Simulation summary

When ordered TiS0.5Se0.5Te [P3m1] (-2.4% (0001) biaxial strain) is calculated with r²SCAN+rVV10 (remark: without LO-TO splitting), the highest zone-center phonon frequency is 364 cm⁻¹.
We ran PBEsol on SnRuCoMn [Pmmm] and found that its bulk modulus is 201 GPa.
We ran PBEsol on YSc2N [R-3m] and found that its density of states within about 0.2 eV of the Fermi level is 1.049 states/eV per atom, its mean Fermi velocity is 2.017 10⁵ m/s, its shear modulus (Hill average) is 36.97 GPa, its Young's modulus (Hill average) is 95.19 GPa, its elastic constant C11 is 165.8 GPa and its elastic constant C12 is 51.02 GPa.
When MgPb3S4 [C2/m] is calculated with r²SCAN+rVV10+SOC, the hole mass (harmonic mean over directions) is 0.214 m_e.
We ran TM on Cs2PuBr3Cl3 [P1] (remark: doubtful: it includes the strain energy of another functional's geometry) and found that its energy of mixing from Cs2PuCl6 and Cs2PuBr6 in the P-3m1 structure is 4.616 meV/atom.
When 1T-SiTe2 [P-3m1] is calculated with optB88-vdW, the density of states within about 0.2 eV of the Fermi level is 0.482 states/eV per atom and the mean Fermi velocity is 4.680 10⁵ m/s.
We ran SevenNet-l3i5 (machine-learned potential) on ordered Hg0.5Zn0.5SnS2 [C2/m] and found that its volume is 23.5 Å³ per atom.
We ran LDA on Pd2PtMg [P4/mmm] (-1% (001) biaxial strain) and found that its calculated band gap is 0.00 eV.